Computed values

PBEsol predicts that a neutral C monovacancy (site 4 of 4) in Si8C7Ge in #38 (cell size N_atoms = 32) has a near-Fermi-level density of states (DOS, window half-width ≈ 0.4 eV) of 0.086 states/eV per atom.

MACE-MPA-0 (machine-learned potential) gives NiAl4 in #139 a formation enthalpy of -0.26 eV per atom.

r2SCAN gives BaAlSiF in #129 a lattice constant a of 4.209 Å, a unit-cell parameter c of 9.846 Å, a crystallographic density Dx of 4.024 g/cc, a mean distance to the closest neighbouring atom of 2.596 Å and a smallest interatomic separation of 2.564 Å.

r2SCAN predicts that FePt3 in #194 has a lattice constant a of 5.524 Å and a unit-cell parameter c of 4.458 Å.

r2SCAN gives Sn3Si3N8 in Cc (remark: doubtful) a hole effective mass mh* harmonically averaged over directions of 1.471 m_e.

HSE06 predicts that the MnCo5 (110) surface in #123 (film thickness 10.3 Å) (remark: doubtful: it includes the strain energy of another functional's geometry) has a γ_surf of 1.19 J/m².

r2SCAN predicts that a Mn substitutional on Al in Heusler TiCu2Al (1 in every 8 substituted) (remark: doubtful: it includes the strain energy of another functional's geometry) has a substitution energy E_sub of 1.01 eV.

HISS gives Sc4TiN4 in I4/m a near-Fermi-level density of states (DOS, window half-width ≈ 0.2 eV) of 0.312 states/eV per atom.

LDA predicts that a (100) film of Ni2Si (about 8 Å thick, with Pt for the outermost Ni) has a near-Fermi-level density of states (DOS, window half-width ≈ 0.2 eV) of 0.371 states/eV per atom.

vdW-DF3-opt1 predicts that a neutral Ga antisite on the In site (site 1 of 4) in In2Ga2P3As in #1 (cell size N_atoms = 32) has a computed largest Eg near the Fermi energy of 0.285 eV and a computed electronic gap between occupied and empty levels of 0.285 eV.

HISS predicts that the Ti2Se (100) surface in #12 (film thickness 13.7 Å) has a computed Eg of 0.00 eV.

MS2 gives a Nb substitutional on Ti in TiMoS4 in #187 (25% Nb doping) (remark: doubtful: the average over energy may be far from the value at the Fermi level itself, and can even change the other way) a near-Fermi-level density of states (DOS, window half-width ≈ 0.4 eV) of 0.312 states/eV per atom.

LDA+SOC gives the CaFe2SiP (100) surface in #107 (film thickness 3.9 Å) a work function of 4.17 eV.

r2SCAN+rVV10 predicts that the HfZr2Zn3 (101) surface in #123 (film thickness 12.4 Å) has a near-Fermi-level density of states (DOS, window half-width ≈ 0.2 eV) of 0.772 states/eV per atom.

r2SCAN predicts that a S substitutional on Se in Ti3NSe in #63 (1 in every 6 substituted) has a lattice constant a of 3.236 Å, a unit-cell parameter b of 10.50 Å, a unit-cell parameter c of 7.791 Å, an avg. dopant–NN distance (8 neighbors) of 2.556 Å and a ΔV/V (per-atom volumes) of -1.217 %.

SCAN+rVV10 predicts that NbSn2 in #140 has a near-Fermi-level density of states (DOS, window half-width ≈ 0.2 eV) of 0.571 states/eV per atom.

HSE06 predicts that a Pb substitutional on Sn in K2TiSnO6 in #99 (1 in every 4 substituted) has a substitution energy E_sub of 2.62 eV.

TASK predicts that a La substitutional on vanadium in scheelite-type scandium vanadate (1 in every 8 substituted) has a net μ_spin per cell of 2 μ_B and a highest spin moment of any atom of 0.283 μ_B.

HSE06 predicts that the Sc3Ir2Co (010) surface in #65 (film thickness 6.7 Å) has a near-Fermi-level density of states (DOS, window half-width ≈ 0.2 eV) of 0.372 states/eV per atom, a spin polarisation of the electronic states near the Fermi level of 15.33 % and a highest spin moment of any atom of 1.846 μ_B.

r2SCAN predicts that a Co substitutional on Pd (4-fold site) in BaPd2P2 in #67 (1 in every 12 substituted) (remark: doubtful: the cells may differ in a second way, such as a distortion that only some of them made, so their differences needn't come from the stated change) has a substitution energy E_sub of 0.57 eV.

rev-vdW-DF2 gives the MgCu2Se2 (10-11) surface in #166 (film thickness 10.0 Å) (remark: doubtful: it includes the strain energy of another functional's geometry) a γ_surf of 0.59 J/m².

r2SCAN+SOC predicts that a Hf substitutional on Sc (site 1 of 3) in YSc3Cu4 in #123 (1 in every 12 substituted) has a near-Fermi-level density of states (DOS, window half-width ≈ 0.4 eV) of 0.700 states/eV per atom.

r2SCAN gives Ca4Au3Zn in #25 a near-Fermi-level density of states (DOS, window half-width ≈ 0.4 eV) of 0.561 states/eV per atom.

optPBE-vdW predicts that a neutral Y monovacancy in LaYRu4 in #216 (24-atom supercell, referenced to the pure elements) (remark: doubtful: it includes the strain energy of another functional's geometry) has a defect formation enthalpy ΔHf of 2.78 eV.

HLE17 gives the TaV2N (001) surface in #12 (film thickness 11.3 Å) (remark: doubtful) a work function of 3.73 eV.

HSE06 predicts that the Sc3PdGe3 (100) surface in #12 (film thickness 9.5 Å) has a computed Eg of 0.00 eV.

r2SCAN+rVV10 predicts that a neutral Rh monovacancy (site 1 of 4) in Rh9Co2Zn in #123 (48-atom supercell, referenced to the pure elements) (remark: doubtful: it includes the strain energy of another functional's geometry) has a defect formation enthalpy ΔHf of 1.82 eV.

HSE06+D3 gives GaAlSeS in #156 a mean atomic volume of 23.6 Å³ per atom.

BLYP gives SrMg2Ag4 in #139 a computed Eg of 0.00 eV.

r2SCAN+rVV10 gives a neutral Cu vacancy in PdCuAl2 in P4/mmm (32-atom cell) a near-Fermi-level density of states (DOS, window half-width ≈ 0.4 eV) of 0.205 states/eV per atom.

PET-OMat-S (machine-learned potential) gives Sc3FeGa3Sn2 in P-62m an elastic tensor component C44 of 58.02 GPa, a ν_VRH of 0.288, a vL (polycrystal) of 4.518 km/s, an isotropic aggregate VS of 2.465 km/s and a ΘD (elastic) of 303.9 K.

r2SCAN gives a Fe substitutional on Ir (site 2 of 2) in RuIr3 in #139 (1 in every 24 substituted) (remark: doubtful) a net μ_spin per cell of 2.915 μ_B.